crystal & system & method & remark & result \\
\hline
amorphous SiO2 with 4.1 Si-CH3 per nm² & surface O atom (bonded to Si, and to Al of the adsorbate; 0.4 Å below the adsorbate-free surface's top heavy atom) beside reacted AlMe3 (split into C2H6Al (on O) and CH3 (on Si)), coverage 0.69 per nm² & r2SCAN ΔSCF on r2SCAN+rVV10 geometries & its lab check passed, but had no case like this; one small patch, and a learned potential made the glass; other products may be lower & oxygen 1s ionisation energy referred to the adsorbate-free surface's vacuum level after calibration against a single measured line 536.31 eV; O 1s core-level shift with respect to the substrate line -1.03 eV; initial-state component of the O 1s binding energy shift with respect to the substrate line -0.89 eV; relaxation contribution to the O 1s chemical shift with respect to the substrate peak -0.14 eV \\
hydroxylated monoclinic HfO$_2$(-111) surface (2.3 terminal OH/nm², 2.3 bridging OH/nm²) & surface O atom (bonded to 3 Hf, and to Si of the adsorbate; 1.3 Å below the adsorbate-free surface's top heavy atom) beside intact adsorbed trisilylamine, θ = 0.76 nm⁻² & HSE06 ΔSCF on r2SCAN+rVV10 geometries & its lab check passed, but had no case like this & oxygen 1s ionisation energy referred to the adsorbate-free surface's vacuum level after calibration against a single measured line 535.50 eV; O 1s core-level shift with respect to the substrate line 0.30 eV \\
bare amorphous Al2O3 & O atom (bonded to 2 H, and to Al of the surface; donating an H bond to O) of intact adsorbed H2O, coverage 0.90 per nm² & PBEsol ΔSCF on r2SCAN+rVV10 geometries & one small patch, and a learned potential made the glass; at best metastable, as a reacted form is lower & oxygen 1s ionisation energy referred to the adsorbate-free surface's vacuum level after calibration against a single measured line 539.89 eV; O 1s core-level shift with respect to the substrate line 3.00 eV \\
ZnO(0001) (wurtzite, hydroxylated, 5.6 bridging OH/nm²) & surface O atom (bonded to H and 2 Zn; donating an H bond to O; 0.1 Å above the adsorbate-free surface's top heavy atom) beside intact adsorbed MeOH, θ = 0.92 nm⁻² & PBEsol ΔSCF on r2SCAN+rVV10 geometries & the slab has an unscreened polarization field; the slab's own field lowers the top's lines by roughly 0.2 eV against the substrate's; a bond of the surface opens & oxygen 1s ionisation energy referred to the adsorbate-free surface's vacuum level after calibration against a single measured line 534.03 eV; O 1s core-level shift with respect to the substrate line 0.51 eV \\
bare (0001)-oriented ruthenium surface & O atom (bonded to Ru, and to 2 Ru of the surface; one of 2 alike) of intact adsorbed RuO4, θ = 0.99 nm⁻² & r2SCAN ΔSCF on r2SCAN+rVV10 geometries & its lab check passed, but had no case like this; partly dissociated, with a bond stretched by over 18%; at best metastable, as a reacted form is lower & O 1s core-level binding energy (CLBE, Fermi-level reference, aligned to one measured peak) 529.61 eV \\
clean surface of InGaZnO$_4$ in the amorphous phase & O atom (in C5HF6O2; bonded to C, and to In of the surface) of reacted hexafluoroacetylacetone (enol) (split into C5HF6O2 (on In and Zn) and H (on O)), θ = 0.86 nm⁻² & HSE06 ΔSCF on r2SCAN+rVV10 geometries & its lab check passed, but had no case like this; one small patch, and a learned potential made the glass; other products may be lower & oxygen 1s ionisation energy referred to the adsorbate-free surface's vacuum level after calibration against a single measured line 538.26 eV; O 1s core-level shift with respect to the substrate line 2.21 eV \\
TiN(001)–amorphous Al$_2$O$_3$–TiN(001) junction with O added at an areal density of 5.2 nm⁻² & O atom (bonded to 3 Al at 1.75 to 1.97 Å; 5.5 Å into the amorphous Al2O3 from the electrode's outer plane) in a stack & PBEsol ΔSCF on r2SCAN geometries & atoms' shifts narrowly missed their lab check; one small model of the interface; the stack has a lower, rebuilt form; the oxide's binding energies are probably too high & O 1s core-electron binding energy (CEBE) from the Fermi level, with one-line calibration to experiment 531.57 eV \\
Mo(110) surface with a 1/2 ML (2×1) oxygen overlayer in threefold sites & O atom (in CO; bonded to C) of reacted tricarbonyl(1,3-cyclohexadiene)ruthenium (split into C8H8O2Ru (on Mo and O) and CO (on Mo)), θ = 0.89 nm⁻² & RPBE ΔSCF on r2SCAN+rVV10 geometries & its lab check passed, but had no case like this; other products may be lower & O 1s core-level binding energy (CLBE, Fermi-level reference, aligned to one measured peak) 531.25 eV \\